Simulation summary

crystal & method & remark & result \\
\hline
film of Zr₃Cu₄Si₂ on AlN(0001) & DFT-r2SCAN & - & interface energy 1.76 J/m² \\
NdZn(110) [Pm3̄m] grown on CaB₂O₄(001) [Pbcn] & r2SCAN+rVV10 & this method failed a lab check: work of separation & work of separation 0.61 J/m² \\
Ti2Pd on ZnO(000-1) & r2SCAN with HSE06 band edges & this method failed its lab check & electron barrier -0.48 eV; hole barrier 2.98 eV \\
ZrIr₃(110) [Pm3̄m] grown on CdP₂(100) [Pna2₁] & r2SCAN+rVV10 & this method failed a lab check: work of separation & work of separation 2.87 J/m² \\
vertical PdS₂/HfS₂ heterostructure of monolayers & r2SCAN+rVV10 with HSE06 band edges & this method failed a lab check: barrier for holes & hole barrier from the lower sheet into the upper -0.636 eV \\
film of Nb₆C₅ on β-Ga₂O₃(2̄01) & DFT-r2SCAN & - & interface energy 0.12 J/m² \\
Ga₃Mo on HfSiO₄ & DFT-r2SCAN & a learned potential made the glass; this method failed a lab check: effective work function on HfO₂ & effective work function 4.136 eV \\
Al₀.₆Hf₀.₄O₁.₀₃N₀.₄₄/GaN & dielectric-dependent PBE0 & a learned potential made the glass & computed insulator gap 5.024 eV \\
Sb₂Te₂Se(0001) [R3̄m] grown on BN(110) [F4̄3m] & r2SCAN+rVV10 & - & work of separation 0.35 J/m²; shortest distance across 3.36 Å; interface dipole -0.17 eV \\
MoSSe monolayer (Se side down) supported on Zn(0001) & r2SCAN+rVV10 & - & unrelaxed work of separation 0.473 J/m²; spacing 3.218 Å; work function of the contact 4.182 eV; change of vacuum level on adding the sheet 0.834 eV \\
AgYTe₂(101) [P4̄2₁m] with a GeS(100) [Pnma] overlayer & r2SCAN+rVV10 with HSE06 band edges & - & valence offset (film less substrate) -0.20 eV; conduction offset (film less substrate) 0.05 eV \\
SrNb₂O₆(101) [P2₁/c] with an InN(101̄0) [P6₃mc] overlayer & r2SCAN+rVV10 with HSE06 band edges & - & valence offset (film less substrate) 2.29 eV; conduction offset (film less substrate) -1.53 eV \\